Se1 Te3 Zn4 (No. 123) / HSE06 / average DOS within approximately ±0.2 eV of the Fermi level: 0.289 states/eV per atom / modulus of rigidity (Hill average): 28.96 GPa / isotropic Young's modulus in the Voigt–Reuss–Hill (VRH) scheme: 74.87 GPa / stiffness matrix element C11: 100.1 GPa / stiffness matrix element C12: 47.48 GPa / stiffness matrix element C13: 41.15 GPa
Ti1 Zr1 (No. 11), same cell size and shape as TiTa / r2SCAN (remark: doubtful: a control may not isolate what it is meant to, or may not be quite as described) / average DOS within approximately ±0.2 eV of the Fermi level: 1.150 states/eV per atom / direction-averaged Drude plasma frequency: 4.130 eV / directionally averaged resistivity–mean free path product: 9.939 10⁻¹⁶ Ω m²
Au4 Mg2 Rh1 (No. 139) / optB86b-vdW / average DOS within approximately ±0.2 eV of the Fermi level: 0.340 states/eV per atom
C1 Si1 Ta2 (No. 31) / HSE06 / average DOS within approximately ±0.2 eV of the Fermi level: 0.247 states/eV per atom
Hf2 In1 N1 (No. 160) / HSE06 / average DOS within approximately ±0.2 eV of the Fermi level: 0.284 states/eV per atom / mean Fermi velocity ⟨v_F⟩: 6.085 10⁵ m/s
Ge1 Sc2 Te4 (No. 160) / r2SCAN+rVV10+SOC / average DOS within approximately ±0.2 eV of the Fermi level: 0.198 states/eV per atom
Ge1 Ni1 Ta1 (No. 186) / r2SCAN / average DOS within approximately ±0.2 eV of the Fermi level: 0.431 states/eV per atom / direction-averaged Drude plasma frequency: 2.933 eV / free-carrier plasma energy in the ab plane: 1.455 eV / Drude plasma frequency for light polarized along c: 4.645 eV / directionally averaged resistivity–mean free path product: 22.34 10⁻¹⁶ Ω m² / ρλ figure of merit for basal-plane transport: 82.53 10⁻¹⁶ Ω m²
B19 WIr, under biaxial strain of -2.25% in the (010) plane, other dimensions fixed / r2SCAN+rVV10 / average DOS within approximately ±0.2 eV of the Fermi level: 0.555 states/eV per atom / mean Fermi velocity ⟨v_F⟩: 6.280 10⁵ m/s / E_strained − E_unstrained: 45.83 meV/atom / ⟨σ_∥⟩ (tension positive): -23.00 GPa
L12 titanium trialuminide (No. 221), +1% strain along the [110] axis, no transverse cell relaxation / HSE06 / average DOS within approximately ±0.2 eV of the Fermi level: 0.497 states/eV per atom / mean Fermi velocity ⟨v_F⟩: 5.807 10⁵ m/s / E_strained − E_unstrained: 0.992 meV/atom / uniaxial stress σ (positive in tension): 2.064 GPa
HfZr3B4 (Cm) / r2SCAN+SOC / average DOS within approximately ±0.2 eV of the Fermi level: 0.622 states/eV per atom
Ca1 Ir2 Zr1 (No. 123), under biaxial strain of -4.5% in the (001) plane, other dimensions fixed / SOGGA / average DOS within approximately ±0.2 eV of the Fermi level: 0.326 states/eV per atom / E_strained − E_unstrained: 84.30 meV/atom / ⟨σ_∥⟩ (tension positive): -17.69 GPa
Al1 Ba2 Ga1 (No. 160) / PBEsol (remark: doubtful) / average DOS within approximately ±0.2 eV of the Fermi level: 0.701 states/eV per atom / mean Fermi velocity ⟨v_F⟩: 2.384 10⁵ m/s
orthorhombic copper germanium selenide / r2SCAN+SOC / average DOS within approximately ±0.2 eV of the Fermi level: 0.127 states/eV per atom
γ′-TiCo3, (110) in-plane biaxial strain of -1.2% / r2SCAN (remark: doubtful) / average DOS within approximately ±0.2 eV of the Fermi level: 0.809 states/eV per atom / mean Fermi velocity ⟨v_F⟩: 2.863 10⁵ m/s / spin polarization P close to the Fermi level: -92.11 % / maximum atom-resolved spin moment: 1.314 Bohr magnetons / E_strained − E_unstrained: 4.081 meV/atom / ⟨σ_∥⟩ (tension positive): -4.854 GPa
NbTaMo4 (Cmmm), +1.5% shear strain between [100] and [001] / r2SCAN / average DOS within approximately ±0.2 eV of the Fermi level: 0.410 states/eV per atom / E_strained − E_unstrained: 1.761 meV/atom / shear component of the stress tensor: 2.324 GPa
Eu1 I1 In2 O4 (No. 123) / LDA+U+SOC / average DOS within approximately ±0.2 eV of the Fermi level: 0.187 states/eV per atom / maximum atom-resolved spin moment: 5.910 Bohr magnetons / largest magnitude of the atomic orbital moment μ_L: 0.727 Bohr magnetons
Ag1 Au1 Ti4 (No. 123) / vdW-DF3-opt1 / average DOS within approximately ±0.2 eV of the Fermi level: 0.621 states/eV per atom
Nb2Pd (I4/mcm), -2.4% biaxial strain in the (001) plane, other dimensions held / LDA (VWN) / average DOS within approximately ±0.2 eV of the Fermi level: 1.114 states/eV per atom
Cu1 In1 Zr1 (No. 186) / HSE06 / average DOS within approximately ±0.2 eV of the Fermi level: 0.208 states/eV per atom / modulus of rigidity (Hill average): 66.55 GPa / isotropic Young's modulus in the Voigt–Reuss–Hill (VRH) scheme: 165.3 GPa / stiffness matrix element C11: 197.0 GPa / stiffness matrix element C12: 78.09 GPa / stiffness matrix element C13: 64.08 GPa
Ir1 Ni3 Sc2 (No. 166) / WC / average DOS within approximately ±0.2 eV of the Fermi level: 0.963 states/eV per atom
Al2 Ni1 Ti1 (No. 123) / PBEsol / average DOS within approximately ±0.2 eV of the Fermi level: 0.601 states/eV per atom / mean Fermi velocity ⟨v_F⟩: 3.919 10⁵ m/s / modulus of rigidity (Hill average): 80.93 GPa / isotropic Young's modulus in the Voigt–Reuss–Hill (VRH) scheme: 203.3 GPa / stiffness matrix element C11: 223.5 GPa / stiffness matrix element C12: 92.94 GPa
Au1 Pt5 (No. 189) / LDA / average DOS within approximately ±0.2 eV of the Fermi level: 1.715 states/eV per atom
Ge3 Sn1 (No. 115), (001) in-plane biaxial strain of -0.5% / LDA / average DOS within approximately ±0.2 eV of the Fermi level: 0.064 states/eV per atom / E_strained − E_unstrained: 0.389 meV/atom / ⟨σ_∥⟩ (tension positive): -0.525 GPa
Cd1 In2 Pt2 Sc1 (No. 115) / r2SCAN / average DOS within approximately ±0.2 eV of the Fermi level: 0.642 states/eV per atom